[PBEsol] Zn2AuCu5Y8 (space group I4/mmm, no. 139): heat of formation = -0.34 eV atom⁻¹
[r2SCAN] BiPd6Mg4Sb (space group C2/m, no. 12): heat of formation = -0.60 eV atom⁻¹
[MACE-MPA-0+D3(BJ) (machine-learned potential)] Ga2InHg3Te3I3 (space group P31m, no. 157): heat of formation = -0.41 eV atom⁻¹
[SevenNet-0 (machine-learned potential)] ordered Sn0.5Si0.4Ge0.1 (space group Cm, no. 8): heat of formation = 0.12 eV atom⁻¹